At the r2SCAN-D4//ωB97X-D3(BJ) level, the gas-phase dissociative ionization e⁻ + AlH3(CO) → AlH3⁺ + CO + 2 e⁻ (remark: not checked against measurements) shows a thermodynamic energy threshold E_thr at 0 K of 10.73 eV.
At the B2GP-PLYP-D3(BJ)//ωB97X-D3(BJ) level, the ionizing electron–Cr(OH)₂ collision in the gas phase that yields the Cr(OH) cation, a neutral OH fragment and 2 free electrons (remark: not checked against measurements) shows a thermodynamic energy threshold E_thr at 0 K of 11.65 eV.